First-principles data

RPBE run on near-interface Si dangling bond backed by three C, SiO2 on 4H-SiC(11-20), 0.8 Å into the 4H-SiC from interface 2, total charge 0, reaction: Si• + H2 → Si-H + H (remark: one path at one site in one model; the H2 is bound to the site; the same calculation in HSE06 missed its lab check) finished: energy of the initial state relative to the neutral dangling bond alone and H2 in the gas = 1.46 eV, energy of the transition state relative to the neutral dangling bond alone and H2 in the gas = 1.59 eV, energy of the final state relative to the neutral dangling bond alone and H2 in the gas = 1.56 eV, reaction energy from separated reactants to separated products = 1.16 eV